r²SCAN+rVV10 gives a (10-13) slab of magnesium aluminum boride (MgAlB4) (P6/mmm, No. 191) a surface energy of 2.46 J/m^2.
r2SCAN meta-GGA predicts that Co2NbAl intermetallic (P63/mmc, No. 194) has a calculated band-gap energy of 0.00 eV.
HSE06 hybrid DFT gives CuInZrSeS2 (Cmcm) a calculated direct band gap of 1.15 eV and a calculated band gap with SOC of 1.06 eV.
HSEsol predicts that forsterite (Mg2SiO4) has a calculated direct band gap of 6.71 eV, a ρ_calc of 3.29 g/cm3 and an energy relative to competing phases of -24 meV/atom. Experiment gives it a band gap of 8.4 eV (forsterite, single crystal) and a density of 3.222 g/cm³ (forsterite, 298 K, specific gravity).
r²SCAN+rVV10 gives Zr2Ge2SbTe (P4/nmm, No. 129) a volume per atom of 21.8 Å³/atom.
r2SCAN meta-GGA predicts that Ti2TaSi2 (P4/mbm) has a volume per atom of 15.2 Å³/atom.
r²SCAN+rVV10 gives Mg9CdZn10O20 (Pm) a ρ_calc of 4.55 g/cm3, an energy relative to competing phases of 65 meV/atom and an atomization energy per atom of 4.47 eV atom⁻¹.
RPBE predicts that a (10-10) slab of LaPd2Ga3 intermetallic (P6/mmm, No. 191) has a DFT (RPBE) adsorption energy for O* of -1.78 eV.
r2SCAN meta-GGA gives aluminum phosphide (AlP) (R-3, No. 148) an E_f of -0.56 eV atom⁻¹. When AlP (cubic, F-43m) is measured, the formation enthalpy is -164.4 kJ/mol (298 K).
r2SCAN meta-GGA predicts that TiTa6Fe6 intermetallic (R-3m, No. 166) has a modulus of rigidity of 98 GPa and an E of 252 GPa.
r2SCAN meta-GGA predicts that Sc2Hf3GeSe10 (P-1) has a volume per atom of 26.0 Å³/atom.
r2SCAN meta-GGA gives a (201) slab of zirconium ruthenium telluride (ZrRuTe) (Pnma, No. 62) a surface energy of 1.05 J/m^2.
r2SCAN meta-GGA gives zirconium titanium nitride (ZrTi35N42) (P1, No. 1) an E_f of -1.79 eV atom⁻¹.
HSE06 hybrid DFT predicts that zinc molybdenum sulfide (ZnMo3S4) (P1, No. 1) has a calculated direct band gap of 1.88 eV.
r²SCAN+rVV10 gives Cs6Ag3MnTa2Te12 (Fddd) an E_f of -0.74 eV atom⁻¹.
r2SCAN meta-GGA gives Ge9O17 (P21, No. 4) a ρ_calc of 6.03 g/cm3, an energy relative to competing phases of 40 meV/atom and an atomization energy per atom of 4.94 eV atom⁻¹.
r2SCAN meta-GGA gives titanium molybdenum nitride (Ti9Mo6N14) (P63/mcm, No. 193) an E_f of -1.32 eV atom⁻¹.
HSE06 hybrid DFT predicts that SnO(SO4) (P4122, No. 91) has a volume per atom of 12.8 Å³/atom.
r²SCAN+D4 predicts that the (100) surface of LiHTeO4 (Pc) (remark: may be polar) has a surface energy of 0.60 J/m^2.
r2SCAN meta-GGA gives W2Ge3Si (P4mm, No. 99) a ρ_calc of 11.60 g/cm3, an energy relative to competing phases of 113 meV/atom, an atomization energy per atom of 5.34 eV atom⁻¹ and a N(EF) of 0.13 per eV per atom.
r²SCAN+rVV10 gives CsPb2BiSe2S2 (R-3m) a B0 of 43 GPa.
RPA, on RPBE's structures gives a (100) slab of manganese aluminum carbide (Mn3AlC) (Pm-3m, No. 221) (sites: 1) a ΔE_H* (RPA) of -0.08 eV.
r²SCAN+rVV10 predicts that Ag2Nb2WO8F2 (Aem2) has a volume per atom of 12.2 Å³/atom.
HSEsol gives zinc hafnium nitride (ZnHfN2) (P3m1, No. 156) an E_f of -1.16 eV atom⁻¹.